Simulation summary

formula; case; method; remark; adsorption energy for molecular (undissociated) adsorption, negative if favorable [eV]
bare W(110); MoF6 adsorbed, 1.13 nm² cell; optB88-vdW//r2SCAN+rVV10; not checked against measurements; -2.76
Ru(0001) at full monolayer H* coverage on fcc sites; MoO2Cl2 adsorbed, 1.01 nm² cell; optB88-vdW//r2SCAN+rVV10; not checked against measurements; -0.50
amorphous SiO2 with 4.1 OH/nm²; tricarbonyl(trimethylenemethane)ruthenium adsorbed, 1.45 nm² cell; HSE06-D3(BJ)//r2SCAN+rVV10; "not checked against measurements; one patch of a glass that a learned potential made; the reference surface relaxed to a lower form; the slab has a lower form"; -0.93
amorphous Si3N4, surface groups: 4.3 NH2/nm² + 4.3 NH/nm²; "tetrakis(dimethylamido)hafnium adsorbed on a full inhibitor layer of butylamine (bound by BuNH2 → C4H11N*; 1.7 per nm²), less one molecule per cell,, 1.16 nm² cell"; r2SCAN+rVV10; "not checked against measurements; one patch of a glass that a learned potential made; the slab has a lower form"; -1.53